First-principles data

an Ca atom inserted into amorphous AlN (charge state q = +2, arithmetic mean over cells) was studied in r2SCAN+rVV10 on r2SCAN geometries (remark: not checked against measurements; a learned potential made the glass; a lower path may be missing), where its barrier to migrate 10 Å from its lowest site equals 3.56 eV.
the formation of the CO⁺/Ni(CO)₃⁻ ion pair in electron collisions with free Ni(CO)₄ molecules was studied in ωB97M-V//ωB97X-D3(BJ) (remark: not checked against measurements), where its thermochemical threshold energy at 0 K equals 14.30 eV.
Within r²SCAN, a solute Co atom at the [001] symmetric tilt CSL boundary Σ17(410) in fcc Cu (most favorable segregation site, 1 solute per 0.79 nm²) is found to have a shortest Co-Cu distance from the solute of 2.59 Å, a Bader charge of the Co solute of 0.32 e, a Hirshfeld magnetic moment of the Co solute of 1.99 μB and a Voronoi volume of the Co solute of 14.5 Å³.
Within r2SCAN on r2SCAN+rVV10 geometries, a surface N atom (bonded to 2 H and Si, and to Al of the adsorbate; donating an H bond to N; level with the adsorbate-free surface's top heavy atom; one of 2 alike) beside the adsorbed product of the step N-H* + AlEt3 → N-AlEt2* + C2H6 on β-Si₃N₄ (0001) facet functionalized with NH₂ at 6.0/nm² and NH at 6.0/nm² (adsorbed at an areal density of 0.67/nm²) (remark: the product may have lower forms) is found to have a Bader charge of N (ground state) of -1.66 e, a Bader charge of N (with the core hole, counting its charge) of -1.46 e and a range of the initial-state N 1s shifts over the like atoms (highest less lowest) of 0.32 eV.